Q: What does r²SCAN give for YMg5Rh (space group Cmcm)?
A: The first-neighbor distance r(Mg–Rh) is 2.73 Å, the first-neighbor distance r(Y–Rh) is 2.95 Å and the smallest magnesium–magnesium separation d_min is 3.03 Å.

Q: What does r²SCAN give for Y2CuZn3Al4 (space group P-4m2)?
A: The first-neighbor distance r(Zn–Al) is 2.43 Å, the first-neighbor distance r(Cu–Al) is 2.46 Å and the first-neighbor distance r(Y–Zn) is 3.15 Å.